SiSeS (#14), temperature: 20
functional: self-consistent phonons (a learned potential corrected by r²SCAN+rVV10, on DFT's structure as the potential relaxed it when warm)
SCPH lowest static phonon frequency of the superlattice at 20 K with an interatomic potential corrected to the r2SCAN level: 19 1/cm
static ω of the softest cell-doubling phonon (T = 20 K, SCPH, r²SCAN-corrected ML potential): 19 1/cm
static frequency of the lowest Γ-point optical phonon at 20 K from SCPH with an r2SCAN-corrected potential: 59 1/cm
SCPH anharmonicity parameter σ at T = 20 K with quantum nuclear motion, using an interatomic potential corrected to the r2SCAN level: 0.144
V(20 K) from SCPH with an ML potential corrected to r²SCAN: 25.09 Å^3/atom
SCPH phonon free energy at 20 K using a machine-learned potential corrected to r2SCAN: 48.5 meV atom⁻¹